| crystal | symmetry | functional | result |
|---|---|---|---|
| AsBiTe₃ | Pnma, no. 62 | r2SCAN+D4 | bulk modulus 23 GPa |
| ordered In₀.₅Ga₀.₅Sb | I4̄2d, no. 122 | r2SCAN+rVV10 | ΔH_f -0.20 eV per atom |